{"compound": "RbTaCl6", "space_group": "C2/c", "system": "at 300 K", "method": "r²SCAN+rVV10", "median free path of the heat carriers [nm]": 5.5, "median v_g (heat carriers) [km s⁻¹]": 1.4, "thermal-conductivity-weighted median phonon lifetime [ps]": 3.7}
{"compound": "CoCuO4Pd", "space_group": "Imma", "method": "r²SCAN+U", "rms displacement of Cu along the a axis at 298 K [Å]": 0.085, "u_rms(Cu) along b at 298 K [Å]": 0.085, "Cu c-axis RMS displacement at 298 K [Å]": 0.084, "rms displacement of Co along the a axis at 298 K [Å]": 0.053, "u_rms(Co) along b at 298 K [Å]": 0.055, "Co c-axis RMS displacement at 298 K [Å]": 0.054}